DFT-PBE predicts that CuZn₃Te₄ (P6₃mc, no. 186) has a net moment of 0.00 μB per atom.